{"compound": "AlInGa10Te10Se2", "system": "sheet", "method": "r2SCAN", "remark": "doubtful: it includes the strain energy of another functional's geometry", "alloy formation energy referenced to the corresponding InGa5Te5Se and AlGa5Te5Se sheets [meV per atom]": 0.282}